DFT results

- sodium nickel oxide Na4NiO4 in #12: r2SCAN Na-site bond distance averaged over the first neighbor shell 2.381 angstrom
- NaNCO in #8: r2SCAN+rVV10 Na-site bond distance averaged over the first neighbor shell 2.400 angstrom
- ordered BaNa2SnSe0.5S2.5Te in #8: PBEsol Na-site bond distance averaged over the first neighbor shell 2.953 angstrom